Relaxed structures from a DFT study of interstitial Li at the Ga core of the 30° Shockley partial in GaP (F-43m)

They can include metastable forms and reference structures, such as a clean host or a free molecule. Learned potentials proposed many of the starting structures, and made any amorphous part.

The defect in the dipole's cell (Ga288LiP288, charge -1), relaxed in r2SCAN:
577
Lattice="20.6184 -18.908 0.9328 19.5518 18.908 -0.8187 0 0 15.4207" pbc="T T T"
P 12.014 9.037 -0.348
Ga 27.624 9.842 -0.271
P 16.531 5.889 -0.181
Ga 25.435 6.681 -0.194
P 18.741 9.03 -0.158
P 25.413 9.033 -0.197
Ga 14.258 9.814 -0.228
P 14.285 12.184 -0.201
Ga 23.278 3.532 -0.093
P 23.221 5.888 -0.145
Ga 18.759 6.67 -0.147
Ga 20.968 9.817 -0.149
P 20.976 12.176 -0.113
Ga 16.529 12.96 -0.125
Ga 23.201 12.969 -0.137
P 23.233 15.326 -0.063
Ga 14.571 0.373 0.036
P 16.59 15.323 -0.039
Ga 18.834 16.125 -0.012
P 12.401 -0.428 0.068
Ga 25.822 -2.761 0.23
Ga 12.457 -2.787 0.254
P 30.423 -3.461 0.393
Ga 10.316 -6.014 0.453
Ga 30.407 -5.854 0.48
P 10.308 -3.704 0.456
P 8.075 -6.731 0.581
Ga 5.898 -2.768 0.711
Ga 32.692 -2.721 0.819
P 5.975 -0.402 0.892
Ga 3.811 0.4 0.941
P 39.621 -0.413 1.072
Ga 37.433 0.396 1.129
P 32.841 -0.357 1.205
P 4.065 2.761 1.165
Ga 6.343 3.518 1.241
P 6.388 5.892 1.326
Ga 33.172 3.607 1.439
P 33.203 5.949 1.477
Ga 8.643 6.649 1.491
P 10.975 2.684 1.614
P 30.953 2.869 1.597
Ga 28.752 6.739 1.619
P 28.745 9.076 1.635
Ga 10.894 9.848 1.554
Ga 13.199 3.511 1.72
P 13.159 5.881 1.651
P 26.556 5.904 1.725
Ga 15.394 6.667 1.732
P 15.385 9.033 1.713
Ga 24.3 9.816 1.741
P 17.723 2.742 1.83
P 24.398 2.745 1.839
Ga 19.94 3.527 1.844
Ga 26.598 3.547 1.782
P 19.883 5.885 1.789
Ga 22.104 6.672 1.783
P 22.08 9.028 1.775
Ga 17.621 9.814 1.768
P 17.639 12.177 1.804
P 24.298 12.167 1.774
Ga 19.872 12.966 1.824
P 9.152 -0.599 1.892
P 28.886 -0.395 1.884
Ga 24.523 0.388 1.943
P 19.921 15.327 1.906
Ga 22.153 16.13 1.889
P 15.661 -0.406 1.997
P 22.319 -0.409 1.971
Ga 11.248 0.342 1.967
Ga 17.86 0.385 1.969
P 18.01 -16.145 2.124
Ga 20.239 -15.347 2.095
P 20.232 -3.549 2.102
Ga 15.768 -2.763 2.116
Ga 22.453 -2.766 2.107
P 20.298 -12.986 2.166
Ga 15.87 -12.182 2.221
Ga 22.534 -12.201 2.179
P 15.87 -9.829 2.242
P 22.552 -9.838 2.203
Ga 24.789 -9.06 2.249
Ga 18.091 -9.046 2.201
P 18.068 -6.69 2.182
P 24.778 -6.694 2.219
Ga 13.613 -5.917 2.248
Ga 20.29 -5.907 2.169
P 13.568 -3.563 2.189
P 26.971 -3.542 2.2
Ga 29.202 -2.725 2.244
Ga 27.014 -5.908 2.289
P 29.279 -9.871 2.387
Ga 11.425 -9.077 2.362
P 11.413 -6.74 2.382
P 31.532 -6.674 2.442
Ga 9.186 -2.859 2.364
Ga 30.928 0.62 2.371
Ga 6.963 -5.952 2.527
Ga 33.784 -5.919 2.647
P 6.973 -3.613 2.594
P 33.835 -3.55 2.732
Ga 36.103 -2.784 2.826
Ga 7.243 0.36 2.808
P 2.721 -0.408 2.86
Ga 0.534 0.398 2.916
P 36.314 -0.421 3.027
Ga 34.132 0.381 3.129
P 7.489 2.713 3.173
P 34.244 2.76 3.327
P 9.773 5.835 3.45
Ga 32.1 6.725 3.425
Ga 9.774 3.438 3.47
P 29.861 6.011 3.537
P 12.015 9.039 3.508
Ga 29.869 3.69 3.552
Ga 12.01 6.654 3.553
Ga 14.256 9.821 3.628
Ga 27.632 9.84 3.583
P 14.356 2.733 3.688
P 27.717 2.753 3.698
Ga 16.582 3.523 3.738
P 16.529 5.886 3.675
P 23.226 5.889 3.709
Ga 18.758 6.668 3.709
Ga 25.44 6.686 3.66
P 18.741 9.029 3.697
P 25.417 9.038 3.657
Ga 20.969 9.817 3.707
P 14.278 12.192 3.655
P 20.98 12.177 3.741
Ga 16.523 12.966 3.732
Ga 23.207 12.97 3.718
Ga 27.79 0.374 3.831
P 21.07 2.74 3.782
Ga 23.279 3.532 3.762
P 16.577 15.329 3.821
P 23.248 15.329 3.791
Ga 18.821 16.127 3.846
P 18.996 -0.405 3.901
P 25.602 -0.412 3.903
Ga 14.511 0.376 3.903
Ga 21.199 0.383 3.887
P 21.333 -16.142 4.015
Ga 23.58 -15.35 4.029
P 16.896 -3.551 4.045
Ga 19.106 -2.762 4.018
P 12.31 -0.425 3.955
Ga 16.91 -15.346 4.067
P 16.964 -12.985 4.133
P 23.644 -12.986 4.108
Ga 19.19 -12.197 4.101
P 19.202 -9.836 4.126
Ga 21.431 -9.054 4.127
P 21.412 -6.693 4.105
Ga 16.95 -5.906 4.109
Ga 23.642 -5.915 4.132
P 23.586 -3.555 4.058
Ga 12.442 -2.779 4.113
Ga 25.812 -2.764 4.093
Ga 25.892 -12.213 4.175
P 25.917 -9.84 4.189
Ga 14.759 -9.047 4.18
P 14.737 -6.696 4.166
P 28.171 -6.675 4.241
P 30.437 -3.452 4.242
P 12.546 -9.846 4.266
Ga 28.162 -9.058 4.29
Ga 10.288 -5.935 4.311
Ga 30.411 -5.847 4.332
P 10.252 -3.587 4.316
P 8.071 -6.725 4.436
Ga 5.927 -2.784 4.562
Ga 32.727 -2.747 4.668
P 6.077 -0.418 4.712
Ga 3.882 0.392 4.778
Ga 31.005 0.621 4.829
P 39.576 -0.41 4.936
Ga 37.379 0.395 4.999
P 4.079 2.758 5.015
P 33.057 -0.42 5.075
Ga 6.351 3.522 5.088
P 6.392 5.894 5.176
Ga 33.189 3.615 5.28
P 33.211 5.956 5.332
Ga 8.646 6.649 5.345
P 30.987 2.881 5.432
Ga 10.893 9.85 5.409
P 10.954 2.682 5.471
P 13.154 5.874 5.508
Ga 28.752 6.739 5.49
P 28.745 9.077 5.498
Ga 13.19 3.5 5.58
Ga 26.596 3.548 5.616
P 19.885 5.885 5.643
P 26.554 5.905 5.58
Ga 15.39 6.664 5.586
Ga 22.106 6.67 5.637
P 15.383 9.031 5.565
P 22.08 9.027 5.63
Ga 17.62 9.812 5.621
Ga 24.301 9.814 5.597
P 24.297 12.165 5.632
P 29.045 -0.354 5.738
P 17.726 2.742 5.684
P 24.395 2.745 5.694
Ga 19.944 3.526 5.699
P 17.64 12.175 5.655
Ga 19.873 12.966 5.676
Ga 22.156 16.133 5.738
P 15.675 -0.408 5.827
P 22.301 -0.411 5.837
Ga 17.871 0.385 5.81
Ga 24.496 0.386 5.815
P 19.924 15.327 5.754
Ga 11.147 0.34 5.866
P 17.996 -16.145 5.98
Ga 20.229 -15.347 5.951
P 20.295 -12.985 6.022
Ga 22.531 -12.199 6.035
P 18.067 -6.689 6.04
Ga 20.288 -5.907 6.026
P 13.571 -3.566 6.034
P 20.229 -3.55 5.96
Ga 15.771 -2.765 5.963
Ga 22.448 -2.767 5.965
Ga 15.874 -12.177 6.075
P 15.872 -9.825 6.099
P 22.552 -9.835 6.058
Ga 24.791 -9.056 6.105
Ga 18.093 -9.044 6.058
P 24.785 -6.688 6.074
Ga 13.615 -5.919 6.096
Ga 27.023 -5.896 6.142
P 26.991 -3.526 6.051
Ga 29.228 -2.695 6.092
P 29.28 -9.872 6.242
Ga 11.424 -9.078 6.202
P 11.414 -6.741 6.205
P 31.53 -6.672 6.298
Ga 9.176 -2.862 6.309
Ga 6.962 -5.957 6.388
Ga 33.781 -5.92 6.513
P 6.964 -3.619 6.466
P 33.827 -3.553 6.61
Ga 36.091 -2.775 6.693
P 9.209 -0.59 6.747
P 2.738 -0.405 6.685
Ga 0.548 0.398 6.745
Ga 7.124 0.375 6.7
P 36.271 -0.409 6.924
Ga 34.075 0.421 7.042
P 7.467 2.72 7.031
P 34.239 2.783 7.191
Ga 9.764 3.433 7.333
P 9.768 5.831 7.308
Ga 32.095 6.724 7.278
Ga 29.88 3.608 7.385
P 29.874 5.956 7.387
Ga 12.006 6.653 7.408
P 12.014 9.038 7.362
Ga 27.626 9.839 7.439
P 14.365 2.731 7.541
P 27.704 2.773 7.544
P 16.531 5.889 7.529
Ga 25.438 6.679 7.516
P 25.415 9.032 7.514
Ga 14.258 9.815 7.483
P 14.285 12.183 7.509
Ga 27.856 0.421 7.625
P 21.07 2.739 7.64
Ga 16.584 3.528 7.591
Ga 23.281 3.531 7.618
P 23.224 5.887 7.566
Ga 18.759 6.67 7.563
P 18.74 9.03 7.552
Ga 20.968 9.817 7.561
P 20.976 12.176 7.596
Ga 16.529 12.962 7.584
Ga 23.201 12.969 7.573
P 23.232 15.326 7.647
P 25.655 -0.4 7.73
Ga 14.571 0.373 7.747
P 16.589 15.324 7.668
Ga 18.833 16.127 7.698
P 12.401 -0.429 7.779
P 18.98 -0.405 7.763
Ga 21.185 0.381 7.751
P 21.336 -16.143 7.864
Ga 23.584 -15.352 7.879
Ga 16.909 -15.343 7.927
P 16.888 -3.549 7.902
P 23.594 -3.549 7.91
Ga 19.1 -2.762 7.875
Ga 25.821 -2.755 7.939
P 16.965 -12.982 7.989
P 23.645 -12.987 7.96
Ga 19.19 -12.196 7.958
Ga 25.894 -12.218 8.029
P 19.204 -9.835 7.981
P 25.917 -9.844 8.044
Ga 21.433 -9.052 7.982
Ga 14.753 -9.047 8.036
P 14.729 -6.695 8.023
P 21.416 -6.691 7.96
Ga 16.944 -5.905 7.966
Ga 23.647 -5.91 7.985
Ga 12.457 -2.787 7.965
P 12.536 -9.838 8.121
Ga 28.16 -9.059 8.144
P 28.167 -6.676 8.097
P 30.425 -3.457 8.1
Ga 10.317 -6.015 8.164
Ga 30.407 -5.849 8.189
P 10.309 -3.705 8.166
P 8.076 -6.734 8.291
Ga 5.898 -2.768 8.42
Ga 32.694 -2.719 8.531
P 5.974 -0.402 8.601
Ga 3.81 0.4 8.649
P 39.621 -0.413 8.78
Ga 37.432 0.395 8.832
P 32.882 -0.368 8.93
P 4.065 2.761 8.874
Ga 6.343 3.518 8.951
P 6.388 5.892 9.036
Ga 33.173 3.607 9.149
P 33.206 5.95 9.187
Ga 8.643 6.65 9.201
P 10.975 2.684 9.324
P 30.955 2.896 9.315
Ga 28.758 6.733 9.326
P 28.747 9.072 9.346
Ga 10.893 9.849 9.265
Ga 13.199 3.511 9.43
P 13.159 5.881 9.361
P 26.559 5.903 9.436
Ga 15.394 6.667 9.442
P 15.385 9.033 9.423
Ga 24.301 9.816 9.45
P 17.723 2.742 9.54
Ga 26.605 3.546 9.484
P 19.883 5.886 9.499
Ga 22.104 6.672 9.492
P 22.08 9.028 9.485
Ga 17.621 9.814 9.477
P 17.639 12.177 9.513
P 24.298 12.167 9.484
Ga 19.872 12.966 9.534
P 9.152 -0.599 9.599
P 28.881 -0.4 9.592
P 24.403 2.745 9.55
Ga 19.941 3.527 9.554
P 19.921 15.327 9.615
Ga 22.153 16.13 9.599
P 15.662 -0.406 9.707
P 22.328 -0.407 9.684
Ga 11.248 0.341 9.677
Ga 17.86 0.385 9.68
Ga 24.535 0.387 9.652
P 18.008 -16.145 9.832
Ga 20.237 -15.347 9.804
P 20.234 -3.548 9.813
Ga 15.768 -2.763 9.826
Ga 22.455 -2.765 9.817
Ga 30.937 0.625 9.843
P 20.298 -12.986 9.876
Ga 15.87 -12.18 9.93
Ga 22.533 -12.202 9.89
P 22.552 -9.838 9.913
Ga 18.092 -9.045 9.911
P 18.069 -6.689 9.893
P 24.778 -6.694 9.929
Ga 20.291 -5.906 9.879
P 13.568 -3.563 9.9
P 26.971 -3.542 9.908
P 15.871 -9.827 9.952
Ga 24.789 -9.059 9.959
Ga 13.613 -5.917 9.958
Ga 27.014 -5.907 9.998
Ga 29.201 -2.724 9.95
P 29.279 -9.871 10.097
Ga 11.425 -9.077 10.073
P 11.413 -6.74 10.092
Ga 9.186 -2.859 10.073
P 31.533 -6.673 10.151
Ga 6.963 -5.952 10.236
P 6.973 -3.614 10.303
Ga 33.785 -5.922 10.359
P 33.839 -3.555 10.442
Ga 36.107 -2.787 10.537
Ga 7.242 0.36 10.517
P 2.722 -0.408 10.57
Ga 0.535 0.398 10.624
P 36.333 -0.425 10.743
Ga 34.15 0.363 10.833
P 7.489 2.713 10.883
P 34.249 2.75 11.035
Ga 32.102 6.727 11.133
Ga 9.774 3.438 11.18
P 9.773 5.835 11.16
P 12.015 9.038 11.218
Ga 29.876 3.693 11.257
P 29.864 6.013 11.255
Ga 12.01 6.654 11.263
Ga 14.257 9.819 11.339
Ga 27.633 9.84 11.291
P 14.356 2.733 11.398
P 27.722 2.764 11.411
Ga 16.581 3.524 11.448
P 16.528 5.886 11.385
P 23.226 5.89 11.419
Ga 18.758 6.668 11.419
Ga 25.44 6.687 11.367
P 18.741 9.029 11.407
P 25.417 9.039 11.367
Ga 20.969 9.817 11.416
P 14.28 12.19 11.367
Ga 16.525 12.962 11.443
Ga 23.207 12.97 11.428
Ga 27.81 0.391 11.537
P 21.07 2.741 11.491
Ga 23.279 3.532 11.469
P 20.98 12.177 11.451
P 16.58 15.325 11.531
P 23.248 15.329 11.501
P 18.998 -0.405 11.611
P 25.621 -0.407 11.619
Ga 14.51 0.376 11.613
Ga 21.2 0.383 11.596
Ga 18.823 16.126 11.557
P 21.333 -16.142 11.724
Ga 23.58 -15.35 11.739
Ga 19.106 -2.762 11.728
P 12.309 -0.425 11.665
Ga 16.91 -15.348 11.776
P 16.966 -12.986 11.842
P 23.644 -12.985 11.818
Ga 19.191 -12.197 11.811
P 19.203 -9.836 11.836
Ga 21.432 -9.053 11.837
P 21.414 -6.692 11.816
Ga 16.951 -5.906 11.82
Ga 23.644 -5.913 11.842
P 16.897 -3.551 11.755
P 23.59 -3.552 11.768
Ga 12.441 -2.779 11.823
Ga 25.817 -2.762 11.802
Ga 25.892 -12.213 11.885
P 25.917 -9.84 11.899
Ga 14.76 -9.046 11.89
P 14.737 -6.696 11.876
P 12.548 -9.845 11.977
Ga 28.162 -9.058 12
P 28.171 -6.674 11.951
Ga 10.288 -5.935 12.021
Ga 30.411 -5.846 12.042
P 10.252 -3.587 12.026
P 30.437 -3.45 11.951
P 8.071 -6.725 12.146
Ga 5.927 -2.783 12.272
Ga 31.018 0.621 12.303
Ga 32.729 -2.749 12.374
P 6.077 -0.418 12.422
Ga 3.883 0.392 12.489
P 39.585 -0.412 12.649
Ga 37.392 0.396 12.707
P 4.079 2.758 12.725
P 33.052 -0.416 12.785
Ga 6.351 3.521 12.799
P 6.392 5.894 12.886
Ga 33.199 3.61 12.985
P 33.213 5.951 13.04
P 30.995 2.857 13.148
Ga 8.646 6.648 13.055
Ga 10.893 9.849 13.119
P 10.954 2.682 13.181
P 13.154 5.874 13.218
Ga 28.748 6.746 13.196
P 28.744 9.082 13.209
Ga 13.19 3.5 13.29
Ga 26.59 3.553 13.322
P 26.552 5.909 13.291
Ga 15.39 6.663 13.297
Ga 22.105 6.671 13.346
P 15.384 9.03 13.276
P 22.08 9.027 13.34
Ga 17.62 9.811 13.332
Ga 24.3 9.815 13.306
P 24.296 12.166 13.342
P 17.726 2.743 13.394
P 24.392 2.746 13.404
Ga 19.943 3.527 13.408
P 19.884 5.886 13.353
P 17.641 12.174 13.366
Ga 19.874 12.965 13.387
Ga 22.157 16.133 13.449
P 15.674 -0.408 13.537
P 22.302 -0.41 13.546
P 29.09 -0.34 13.463
Ga 17.87 0.385 13.519
Ga 24.497 0.388 13.519
P 19.925 15.326 13.465
Ga 11.147 0.341 13.576
P 18 -16.145 13.689
Ga 20.233 -15.347 13.661
P 20.296 -12.985 13.732
Ga 22.532 -12.198 13.746
Ga 20.289 -5.907 13.736
P 13.571 -3.566 13.744
P 20.23 -3.549 13.67
Ga 15.771 -2.765 13.673
Ga 22.449 -2.767 13.674
Ga 15.877 -12.178 13.783
P 15.872 -9.826 13.809
P 22.553 -9.834 13.768
Ga 24.792 -9.054 13.815
Ga 18.093 -9.045 13.768
P 18.068 -6.689 13.75
P 24.787 -6.686 13.785
Ga 13.616 -5.918 13.807
P 26.996 -3.522 13.761
Ga 29.235 -2.696 13.806
Ga 11.425 -9.077 13.911
P 11.414 -6.74 13.915
Ga 27.026 -5.894 13.852
P 29.28 -9.872 13.952
P 31.53 -6.673 14.007
Ga 9.175 -2.861 14.019
Ga 6.961 -5.956 14.097
Ga 33.782 -5.921 14.223
P 6.964 -3.618 14.176
P 33.827 -3.552 14.319
Ga 36.094 -2.785 14.402
P 2.741 -0.405 14.397
Ga 7.125 0.375 14.411
P 9.209 -0.59 14.456
Ga 0.552 0.398 14.458
P 36.287 -0.419 14.634
Ga 34.108 0.417 14.743
P 7.467 2.72 14.741
P 34.246 2.783 14.902
Li 30.988 0.835 15.04
Ga 9.764 3.433 15.043
P 9.768 5.831 15.018
Ga 32.103 6.727 14.986
Ga 29.86 3.639 15.098
P 29.876 5.972 15.097
Ga 12.007 6.653 15.118
Ga 27.833 0.422 15.344
P 14.365 2.731 15.252
P 21.068 2.74 15.349
P 27.695 2.777 15.255
Ga 16.584 3.528 15.301
P 25.645 -0.405 15.441
P 18.978 -0.405 15.472
Ga 21.182 0.382 15.459
P 21.338 -16.142 15.575
Ga 23.585 -15.352 15.59
Ga 16.919 -15.341 15.638
P 16.888 -3.549 15.612
P 23.594 -3.549 15.62
Ga 19.099 -2.762 15.585
P 16.966 -12.982 15.7
P 23.646 -12.987 15.67
Ga 19.192 -12.196 15.668
Ga 25.894 -12.218 15.739
P 19.205 -9.835 15.692
Ga 21.433 -9.052 15.693
Ga 14.754 -9.047 15.745
P 14.729 -6.695 15.733
P 21.417 -6.691 15.67
Ga 16.944 -5.905 15.676
Ga 23.647 -5.911 15.696
P 12.537 -9.837 15.831
P 25.917 -9.844 15.754
P 28.167 -6.677 15.807
Ga 28.16 -9.06 15.855
